* barium copper aluminum sulfide Ba₂CuAlS₄ in I-4, #82: DFT-HSE06 net magnetic moment 0.00 μB/atom